Computed values

| crystal | system | functional | remark | result |
|---|---|---|---|---|
| a-HfO₂ functionalized with OH at 6.7 groups/nm² | C atom (bonded to 3 H and C; one of 2 alike) of intact adsorbed SiH3(NEt2), coverage 0.84 per nm² | HSE06 ΔSCF on r2SCAN+rVV10 geometries | its lab check passed, but had no case like this; one small patch, and a learned potential made the glass | C 1s core-level binding energy (CLBE, from the surface's pre-adsorption vacuum level, aligned to one measured peak) 289.47 eV |
| clean monoclinic ZrO₂(-111) slab | C atom (bonded to 4 F) of intact adsorbed CF4, coverage 0.75 per nm² | PBEsol ΔSCF on r2SCAN+rVV10 geometries | its lab check passed, but had no case like this; less sure, as electrons probably drifted into a level that the hole pulls down | C 1s core-level binding energy (CLBE, from the surface's pre-adsorption vacuum level, aligned to one measured peak) 300.83 eV |
| silanol-terminated SiO₂ (α-cristobalite, (101) face) with 4.9 single ≡Si–OH sites per nm² | C atom (in C2H5OSb; bonded to 2 H, O and C) of the adsorbed product of the step O-Sb(OEt)2* + H → O-Sb(OEt)* + EtOH (earlier: Sb(OEt)3 binds at O-H and loses OEt as EtOH), coverage 0.61 per nm² | r2SCAN ΔSCF on r2SCAN+rVV10 geometries | its lab check passed, but had no case like this; the product may have lower forms; less sure, as electrons probably drifted into a level that the hole pulls down | C 1s core-level binding energy (CLBE, from the surface's pre-adsorption vacuum level, aligned to one measured peak) 291.46 eV |
| bare In0.5Ga0.5As(110) | C atom (bonded to 2 H, C and S) of intact adsorbed EtSH, coverage 0.69 per nm² | r2SCAN ΔSCF on r2SCAN+rVV10 geometries | its lab check passed, but had no case like this; the alloy is an ordered stand-in | C 1s core-level binding energy (CLBE, from the surface's pre-adsorption vacuum level, aligned to one measured peak) 290.54 eV |
| hydroxylated h-La₂O₃(0001) with 10.0 OH nm⁻² | C atom (in C2H3O2; bonded to 2 O and C) of reacted acetic acid (split into C2H3O2 (on La) and H (on O)), coverage 0.83 per nm² | HSE06 ΔSCF on r2SCAN+rVV10 geometries | its lab check passed, but had no case like this; one of several forms of this termination; the surface is metastable, as it has a lower form; other products may be lower; a little less sure, as it converged slowly | C 1s core-level binding energy (CLBE, from the surface's pre-adsorption vacuum level, aligned to one measured peak) 292.63 eV |
| TiN(100) (clean surface) | C atom (in C9H21O3Ti; bonded to H, O and 2 C; one of 3 alike) of the adsorbed product of the step Ti(OiPr)4 → Ti(OiPr)3* + OiPr*, coverage 0.86 per nm² | r2SCAN ΔSCF on r2SCAN+rVV10 geometries | its lab check passed, but had no case like this; not fully relaxed in its magnetic state; the product may have lower forms; the hole is probably overscreened in this small cell | C 1s binding energy (referenced to the Fermi level, calibrated to one measured line) 287.77 eV |
| bare α-Al2O3(0001) | C atom (bonded to H and C, and to Al of the surface) of intact adsorbed C2H2, coverage 0.73 per nm² | PBEsol ΔSCF on r2SCAN+rVV10 geometries | - | C 1s core-level binding energy (CLBE, from the surface's pre-adsorption vacuum level, aligned to one measured peak) 288.13 eV |
| a-InGaZnO₄ functionalized with OH at 6.9 groups/nm² | C atom (in C12H29N3Ta; bonded to 2 H, N and C; one of 4 alike) of the adsorbed product of the step O-H* + Ta(NtBu)(NEt2)3 → O-Ta(NtBu)(NEt2)2* + HNEt2, coverage 0.86 per nm² | PBEsol ΔSCF on r2SCAN+rVV10 geometries | its lab check passed, but had no case like this; one small patch, and a learned potential made the glass; the surface is metastable, as it has a lower form; the product may have lower forms | C 1s core-level binding energy (CLBE, from the surface's pre-adsorption vacuum level, aligned to one measured peak) 290.20 eV |